formula & symmetry & case & theory & result \\
\hline
Mo2NiAs & P21/m & on the lattice of Ta2NiAs & DFT-r2SCAN & mean distance to the nearest neighbour 2.415 Å; mean distance from the Mo site to its first shell of neighbours 2.746 Å \\
Mo$_2$Re$_2$S$_5$TeSe$_2$ & No. 6 & +1.5% strain along [100], no Poisson relaxation & r²SCAN+D3(BJ) & mean distance to the nearest neighbour 2.426 Å; shortest distance from Mo to its first shell of neighbours 2.385 Å; longest distance from Mo to its first shell of neighbours 2.724 Å \\
YLuC$_3$N$_6$ & No. 8 & lattice parameters set to YScC$_3$N$_6$ values & DFT-r2SCAN & mean distance to the nearest neighbour 1.411 Å; mean distance from the Lu site to its 7 nearest neighbours 2.350 Å \\
intermetallic TaNbZn$_4$Tl$_2$ & No. 123 & +1% (110) biaxial strain, out-of-plane dimension fixed & DFT-r2SCAN & mean distance to the nearest neighbour 2.896 Å; shortest distance from Ta to its first shell of neighbours 2.891 Å; longest distance from Ta to its first shell of neighbours 2.944 Å \\
Li$_2$BaCd$_2$Ge$_2$ (lithium barium cadmium germanide) & No. 166 & +2% strain along [1$\bar{1}$00], no Poisson relaxation & DFT-PBEsol & mean distance to the nearest neighbour 2.815 Å; shortest distance from Cd to its first shell of neighbours 2.704 Å; longest distance from Cd to its first shell of neighbours 2.841 Å \\
monoclinic Pb3STeSe & C2/m, No. 12 & +2.4% (100) biaxial strain, out-of-plane dimension fixed & DFT-HSE06 & mean distance to the nearest neighbour 3.038 Å; shortest distance from Pb to its first shell of neighbours 2.889 Å; longest distance from Pb to its first shell of neighbours 3.371 Å \\
Ga7N2P2As3 & R3m & +3.6% shear strain between [0001] and [1-100] & DFT-r2SCAN & mean distance to the nearest neighbour 2.206 Å; shortest distance from As to its first shell of neighbours 2.351 Å; longest distance from As to its first shell of neighbours 2.441 Å \\
NaS & Cmce & +0.75% shear strain between [100] and [010] & DFT-HSE06 & mean distance to the nearest neighbour 2.449 Å; shortest distance from S to its first shell of neighbours 2.115 Å; longest distance from S to its first shell of neighbours 2.115 Å \\
InAl4P2As3 & Imm2 & on the lattice of InGa4P2As3 & DFT-r2SCAN & mean distance to the nearest neighbour 2.421 Å; mean distance from the Al site to its 4 nearest neighbours 2.420 Å \\
Nb$_2$MoReSe$_8$ (niobium molybdenum rhenium selenide) & No. 156 & -3% (0001) biaxial strain, out-of-plane dimension fixed & r²SCAN+rVV10 & mean distance to the nearest neighbour 2.539 Å; shortest distance from Mo to its first shell of neighbours 2.524 Å; longest distance from Mo to its first shell of neighbours 2.529 Å \\
AgMnZnAsTe$_4$ & No. 82 & lattice parameters set to AgLiMnAsTe$_4$ values & DFT-r2SCAN & mean distance to the nearest neighbour 2.690 Å; mean distance from the Zn site to its 4 nearest neighbours 2.647 Å \\
TiCl$_3$ (titanium chloride) & - & two-dimensional crystal, uniaxial strain of +2% parallel to the shortest primitive vector & DFT-r2SCAN & mean distance to the nearest neighbour 2.410 Å; height between the outermost atoms 3.023 Å; shortest distance from Ti to its first shell of neighbours 2.398 Å; longest distance from Ti to its first shell of neighbours 2.467 Å; transverse strain in the plane -3.225 % \\